[r2SCAN+D3(BJ)] AsSeBr in P21/m: cell volume per atom = 26.6 Å³ per atom
[HSE06] GaSc2 in I4/mmm: theoretical bandgap energy = 0.00 eV
[HSEsol] GaSn2Zr in I4/mmm: theoretical bandgap energy = 0.00 eV
[LDA] AgBaIrNi in R3m: N(E) within ~0.2 eV of EF = 0.728 states/eV per atom, Fermi-surface average of vF = 2.216 10⁵ m/s
[LDA] HfMoTaW in P4mm, fixed TaNbWMo cell: N(E) within ~0.2 eV of EF = 1.043 states/eV per atom, Fermi-surface average of vF = 5.375 10⁵ m/s
[r2SCAN+SOC] Cs2ZnF5 in P4/mmm, +1% biaxial strain in the (001) plane (remark: doubtful: the average over energy may be far from the value at the Fermi level itself, and can even change the other way): N(E) within ~0.2 eV of EF = 0.873 states/eV per atom
[HSE06] As6Bi2Sn3 in R3m: cell volume per atom = 25.3 Å³ per atom
[PBEsol] AsRhZr in F-43m: cell volume per atom = 18.3 Å³ per atom
[HSE06] Ga4Sb3P in P-43m, -4.5% uniaxial strain along [111], other dimensions held (remark: doubtful): theoretical bandgap energy = 0.29 eV
[HSE06] CaRuSc2 in P4/mmm: cell volume per atom = 24.1 Å³ per atom
[SevenNet-l3i5 (machine-learned potential)] AlBiO6Zn2 in R3: cell volume per atom = 11.2 Å³ per atom
[r2SCAN] Mg3ZnGe2O8 in Cm: highest Γ-point phonon frequency of the simulation cell = 741.8 cm⁻¹
[PBEsol] ordered InP0.6As0.2Sb0.2 in Cm, (001) biaxial strain, ε∥ = +2.25%, ε⊥ = 0: strain energy per atom = 11.12 meV atom⁻¹, average in-plane normal stress (+ tensile, − compressive) = 2.730 GPa
[r2SCAN] AgBr2Rb in P4/nmm: electron band mass = 0.30 m_0
[HSE06] CuF6Sn in P-1, uniaxial strain ∥ [010]: -4.5% (remark: without LO-TO splitting): highest phonon wavenumber at q = 0 (without LO–TO splitting) = 632 cm⁻¹
[BEEF-vdW] CS14 in R-3m: theoretical bandgap energy = 2.54 eV